Computed values

Calculations on Ag2ZrSSe2 in Cmc21 with DFT (PBEsol) yield a volume of 23.9 Å³/atom. With hybrid DFT (HSE06), we obtain for Mg3Cd2HgSe6 in P3m1, No. 156 (under 8 GPa) a volume of 24.5 Å³/atom. With SevenNet-0+D3(BJ) (machine-learned potential), we obtain for BaPbI in R-3m, No. 166 a volume of 44.4 Å³/atom. With PET-OMAD-S (machine-learned potential), we obtain for In4Al3P4Sb3 in R3m, No. 160 a volume of 26.8 Å³/atom.